stannite-type Cu2FeGeSe4
functional: r²SCAN
shear modulus: 27.8 GPa
Young's modulus: 73.4 GPa
Poisson ratio: 0.32
density: 5.48 g/cm³
hydrostatic bulk modulus: 68.1 GPa
universal anisotropy index: 0.93
experiment: density = 5.47 g/cm³ (tetragonal, calculated from X-ray cell)

LaMoF6 in C2/m
functional: r²SCAN+U
net moment: 0.38 μB/atom

Ho2Cu2In in P4/mbm
functional: r²SCAN
shear modulus: 35.4 GPa
Young's modulus: 92.6 GPa
Poisson ratio: 0.31
density: 9.27 g/cm³
hydrostatic bulk modulus: 80.8 GPa
universal anisotropy index: 0.32

Cs3Sb2I6Cl3 in P-3m1
functional: r²SCAN+rVV10
energy of formation: -1.25 eV/atom

Ca3AlTi2Si3O14F in P-1
functional: r²SCAN
energy of formation: -3.36 eV/atom

WNiB2 in Pnma
functional: r²SCAN
mean Bader charge (W): 1.18 e
mean Bader charge (Ni): -0.10 e
mean Bader charge (B): -0.54 e

sodium gadolinium fluoride (NaGdF4) in I41/amd
functional: r²SCAN
magnetisation: 1.00 T

BaAgGa2 in R-3m
functional: r²SCAN
mean Bader charge (Ba): 1.22 e
mean Bader charge (Ag): -0.57 e
mean Bader charge (Ga): -0.32 e

YAgGe in P-62m
functional: r²SCAN
interband ε2 (3 eV): 21
interband ε2 (5 eV): 7.0

ordered Cs1.5Rb0.5AgSb in Pm
functional: r²SCAN+rVV10
mean Bader charge (Cs): 0.69 e
mean Bader charge (Rb): 0.73 e
mean Bader charge (Ag): -0.33 e
mean Bader charge (Sb): -1.07 e

Sr2RhIr3Sb4 in P-4m2
functional: r²SCAN
sizes of spin moments (with spin-orbit coupling, Rh): 0.29 μB
net spin moment (with spin-orbit coupling): 0.49 μB per formula unit

Cs3RbTl2F9 in P-3m1
functional: r²SCAN
mean Bader charge (Cs): 0.92 e
mean Bader charge (Rb): 0.90 e
mean Bader charge (Tl): 1.64 e
mean Bader charge (F): -0.77 e